Calculated properties

At the r²SCAN+U level, F5 Ge1 K1 Mn1 (space group C2/c, #15) shows an avg. Bader vol. (K) of 19.2 Å³, an avg. Bader vol. (Mn) of 10.4 Å³, an avg. Bader vol. (Ge) of 16.8 Å³ and an avg. Bader vol. (F) of 16.4 Å³.
At the r²SCAN level, ordered MgIn0.75Al0.25 (space group P4/mmm, #123) shows an avg. Bader vol. (Mg) of 7.6 Å³, an avg. Bader vol. (In) of 37.3 Å³ and an avg. Bader vol. (Al) of 33.4 Å³.
According to r²SCAN+rVV10, C8H5NO4 (space group Pna21) has an avg. Bader vol. (C) of 9.6 Å³, an avg. Bader vol. (H) of 5.6 Å³, an avg. Bader vol. (O) of 16.1 Å³ and an avg. Bader vol. (N) of 7.4 Å³.
At the r²SCAN+rVV10 level, HfVSe4 (space group C2/m) shows an avg. Bader vol. (Hf) of 12.8 Å³, an avg. Bader vol. (V) of 10.2 Å³ and an avg. Bader vol. (Se) of 29.5 Å³.
According to r²SCAN+rVV10, Cl6 Fr2 Na1 Sb1 (space group Fm-3m, #225) has an avg. Bader vol. (Fr) of 42.4 Å³, an avg. Bader vol. (Na) of 8.8 Å³, an avg. Bader vol. (Sb) of 17.9 Å³ and an avg. Bader vol. (Cl) of 33.0 Å³.
According to r²SCAN, La1 Pd5 (space group Cmmm, #65) has an avg. Bader vol. (La) of 17.7 Å³ and an avg. Bader vol. (Pd) of 17.3 Å³.
According to r²SCAN, Ge1 Ni2 Y6 (space group Immm, #71) has an avg. Bader vol. (Y) of 21.5 Å³, an avg. Bader vol. (Ni) of 27.2 Å³ and an avg. Bader vol. (Ge) of 39.5 Å³.
At the r²SCAN level, Pt1 Rh2 Zn1 (space group Cm, #8) shows an avg. Bader vol. (Rh) of 14.5 Å³, an avg. Bader vol. (Pt) of 16.6 Å³ and an avg. Bader vol. (Zn) of 10.5 Å³.
According to r²SCAN, Bi1 O2 (space group P42/mnm, #136) has an avg. Bader vol. (Bi) of 15.7 Å³ and an avg. Bader vol. (O) of 15.2 Å³.
According to r²SCAN, Cr1 S2 (space group Fd-3m, #227) has an avg. Bader vol. (Cr) of 9.1 Å³ and an avg. Bader vol. (S) of 22.8 Å³.
According to r²SCAN+rVV10, CdCN3H6I3 (space group Cc, #9) has an avg. Bader vol. (Cd) of 21.9 Å³, an avg. Bader vol. (C) of 4.5 Å³, an avg. Bader vol. (N) of 17.6 Å³, an avg. Bader vol. (H) of 3.7 Å³ and an avg. Bader vol. (I) of 51.0 Å³.
At the r²SCAN level, Ta2GaC MAX phase shows an avg. Bader vol. (Ta) of 13.7 Å³, an avg. Bader vol. (Ga) of 18.3 Å³ and an avg. Bader vol. (C) of 10.9 Å³.
According to r²SCAN, Zr6Zn5Sn (space group Immm) has an avg. Bader vol. (Zr) of 17.0 Å³, an avg. Bader vol. (Zn) of 19.7 Å³ and an avg. Bader vol. (Sn) of 26.9 Å³.
According to r²SCAN+rVV10, At3 Mo1 (space group P63/mcm, #193) has an avg. Bader vol. (Mo) of 17.4 Å³ and an avg. Bader vol. (At) of 45.8 Å³.
At the r²SCAN+rVV10 level, MnPSe3 (space group C2/m) shows an avg. Bader vol. (Mn) of 12.6 Å³, an avg. Bader vol. (P) of 14.5 Å³ and an avg. Bader vol. (Se) of 30.3 Å³.
At the r²SCAN level, ZnAl4 (space group R-3m) shows an avg. Bader vol. (Zn) of 16.6 Å³ and an avg. Bader vol. (Al) of 15.4 Å³.
At the r²SCAN level, C2 S1 Sc6 Se3 (space group C2/m, #12) shows an avg. Bader vol. (Sc) of 10.4 Å³, an avg. Bader vol. (C) of 19.4 Å³, an avg. Bader vol. (Se) of 27.2 Å³ and an avg. Bader vol. (S) of 23.8 Å³.
According to r²SCAN, Al2 Cu1 Ga1 Sc4 (space group R-3m, #166) has an avg. Bader vol. (Sc) of 12.3 Å³, an avg. Bader vol. (Cu) of 22.2 Å³, an avg. Bader vol. (Ga) of 25.9 Å³ and an avg. Bader vol. (Al) of 26.1 Å³.
At the r²SCAN level, As3 Co1 Mn3 Rh2 (space group Amm2, #38) shows an avg. Bader vol. (Mn) of 11.1 Å³, an avg. Bader vol. (Co) of 11.9 Å³, an avg. Bader vol. (Rh) of 16.7 Å³ and an avg. Bader vol. (As) of 17.1 Å³.
According to r²SCAN, Au3 Lu1 (space group Pmmn, #59) has an avg. Bader vol. (Lu) of 13.2 Å³ and an avg. Bader vol. (Au) of 21.0 Å³.
According to r²SCAN+rVV10, Ca1 Cl6 Sn1 Sr1 (space group P42nm, #102) has an avg. Bader vol. (Sr) of 19.0 Å³, an avg. Bader vol. (Ca) of 13.3 Å³, an avg. Bader vol. (Sn) of 22.6 Å³ and an avg. Bader vol. (Cl) of 36.5 Å³.
At the r²SCAN level, Al1 Fe2 Ga1 Mn2 W2 (space group P-4m2, #115) shows an avg. Bader vol. (W) of 17.3 Å³, an avg. Bader vol. (Mn) of 12.4 Å³, an avg. Bader vol. (Fe) of 12.8 Å³, an avg. Bader vol. (Ga) of 13.1 Å³ and an avg. Bader vol. (Al) of 7.7 Å³.
According to r²SCAN+U, Al1 Cr1 O6 V2 (space group R3, #146) has an avg. Bader vol. (Al) of 3.2 Å³, an avg. Bader vol. (Cr) of 7.7 Å³, an avg. Bader vol. (V) of 7.9 Å³ and an avg. Bader vol. (O) of 11.6 Å³.
According to r²SCAN+rVV10, Bi1 Rh1 Sr1 (space group Pnma, #62) has an avg. Bader vol. (Sr) of 18.9 Å³, an avg. Bader vol. (Rh) of 25.7 Å³ and an avg. Bader vol. (Bi) of 29.6 Å³.
At the r²SCAN+rVV10 level, C22H16N2 (space group P-1, #2) shows an avg. Bader vol. (C) of 11.9 Å³, an avg. Bader vol. (H) of 6.1 Å³ and an avg. Bader vol. (N) of 15.6 Å³.
According to r²SCAN+rVV10, ordered InI0.25Cl0.75 (space group Cmmm, #65) has an avg. Bader vol. (In) of 30.9 Å³, an avg. Bader vol. (I) of 47.1 Å³ and an avg. Bader vol. (Cl) of 33.0 Å³.
According to r²SCAN+rVV10, Bi4 Ca2 Pd3 (space group I4/mmm, #139) has an avg. Bader vol. (Ca) of 15.2 Å³, an avg. Bader vol. (Pd) of 23.3 Å³ and an avg. Bader vol. (Bi) of 31.2 Å³.
At the r²SCAN+rVV10 level, C10H16Cl6 (space group C2/c, #15) shows an avg. Bader vol. (C) of 7.7 Å³, an avg. Bader vol. (H) of 6.2 Å³ and an avg. Bader vol. (Cl) of 28.9 Å³.
At the r²SCAN level, La2ScZn3Ga4 (space group P-4m2) shows an avg. Bader vol. (La) of 23.6 Å³, an avg. Bader vol. (Sc) of 12.6 Å³, an avg. Bader vol. (Zn) of 18.7 Å³ and an avg. Bader vol. (Ga) of 22.7 Å³.
According to r²SCAN, C3 Si3 Ta2 Y4 (space group C2/c, #15) has an avg. Bader vol. (Y) of 15.0 Å³, an avg. Bader vol. (Ta) of 14.2 Å³, an avg. Bader vol. (Si) of 24.9 Å³ and an avg. Bader vol. (C) of 15.7 Å³.
At the r²SCAN+rVV10 level, Ge1 In2 Li2 Se6 (space group Cc, #9) shows an avg. Bader vol. (Li) of 4.2 Å³, an avg. Bader vol. (In) of 20.0 Å³, an avg. Bader vol. (Ge) of 14.5 Å³ and an avg. Bader vol. (Se) of 36.7 Å³.
According to r²SCAN, Ba1 Ca2 Sn1 (space group Cmcm, #63) has an avg. Bader vol. (Ba) of 38.5 Å³, an avg. Bader vol. (Ca) of 22.1 Å³ and an avg. Bader vol. (Sn) of 65.4 Å³.